hydroxylated (101) face of α-cristobalite SiO$_2$ with 4.9 OH nm⁻² present as single silanols, band of the antisymmetric C-H stretch of CH3 bonded to N (2 modes per cell) at the reacting site after the step O-HfCl3* + Me2NNH2 → O-HfCl2(NHNMe2)* + HCl (earlier: HfCl4 binds at O-H and loses Cl as HCl), supercell cross-section 1.6 nm² / rev-vdW-DF2 (remark: not checked against measurements; the product may have lower forms) / infrared intensity (per cell, field normal to the surface) 2.4 km/mol
polar orthorhombic HfO$_2$ in Pca2$_1$, Hf-site Zr complexed with O-site C, charge +1, spin 1/2, on the O site with 4 Hf at a mean 2.18 Å, about C1 symmetry, nucleus: Hf with 6 O at 2.05 to 2.24 Å and 1 C at 2.36 Å, 2.36 Å from the atom with the most spin / PBEsol on HSE06 geometries (remark: the electron may be partly the host's own) / net spin on the atom (in its Voronoi cell) 0.057 electrons